formula & symmetry & method & electron effective mass [electron masses] \\
\hline
Rb$_3$Ga$_2$F$_9$ & P6$_3$/mmc & r2SCAN & 0.60 \\
SrBi$_2$S$_4$ & Pnma & r²SCAN+rVV10 & 0.75 \\
C17H11Cl2N3Zn & P-1 & r²SCAN+rVV10 & 2.20 \\
SbTeSe & C2/m & HSE06 + spin-orbit coupling & 0.20 \\
C$_{18}$H$_{20}$N$_8$O$_2$Pd & P-1 & r²SCAN+rVV10 & 5.60 \\
NiTi$_2$O$_5$ & C2/c & r²SCAN+U & 2.80 \\
GdInPo$_2$ & R-3m & r²SCAN+rVV10 & 0.63 \\
C$_{14}$H$_{10}$Ag$_2$N$_2$O$_9$ & C2/c & r²SCAN+rVV10 & 3.10 \\
Rb$_2$LiNp$_2$Se$_6$ & C2/m & r²SCAN+rVV10 & 3.50 \\
Ca$_3$PbF$_2$ & Cmcm & r2SCAN & 0.47 \\
Zn$_2$GeAs$_4$ & Pnma & r2SCAN & 0.28 \\
Mg$_5$TiO$_4$(BO$_3$)$_2$ & Pmc2$_1$ & r2SCAN & 4.80 \\